DFT results

V_O near the a-ZrO2/a-SiO2 interface, 0.3 Å from interface 1 in a-ZrO2, coordinated by 1 Si and 1 Zr, EF at the a-ZrO2 VBM, chemical potential referenced to O2 molecules | HSE06 (remark: one site in one model; a lower structure may be missing; not checked against measurements) | formation energy of the defect with charge q = +2: -1.19 eV